First-principles data

compound, system, theory, average Al–O distance to the hydroxo ligands [Å], mean Al–O(water) bond distance [Å], average number of HBs donated to the outer solvating waters, average number of HBs accepted from the outer solvating waters
dication [Al(OH)(H2O)5]²⁺ in water, S = 0 state in an octahedral environment, B3LYP-D4/C-PCM with 12 explicit outer waters, 1.838, 1.932, 10.3, 2.7